First-principles data

formula & symmetry & functional & result \\
\hline
Ti6RhAl2 & No. 189 & r²SCAN & average Bader charge of Ti 0.88 e; average Bader charge of Rh -2.29 e; average Bader charge of Al -1.50 e \\
Zr3Co8Al & No. 156 & r²SCAN & average Bader charge of Zr 1.44 e; average Bader charge of Co -0.64 e; average Bader charge of Al 0.82 e \\
ScZrV2Sb2 & I4mm & r²SCAN & average Bader charge of Sc 1.45 e; average Bader charge of Zr 1.23 e; average Bader charge of V 0.45 e; average Bader charge of Sb -1.79 e \\
YSi3 & No. 139 & r²SCAN & average Bader charge of Y 1.60 e; average Bader charge of Si -0.53 e \\
C7H11MnN5O7 & No. 2 & r2SCAN+rVV10 & average Bader charge of Mn 1.59 e; average Bader charge of C 1.20 e; average Bader charge of O -1.28 e; average Bader charge of N -1.32 e; average Bader charge of H 0.50 e \\
Zr5Ge3 & No. 140 & r²SCAN & average Bader charge of Zr 1.05 e; average Bader charge of Ge -1.76 e \\
CeWO5 & No. 15 & r²SCAN & average Bader charge of Ce 2.47 e; average Bader charge of W 3.19 e; average Bader charge of O -1.13 e \\
SnO & No. 31 & r2SCAN+rVV10 & average Bader charge of Sn 1.32 e; average Bader charge of O -1.32 e \\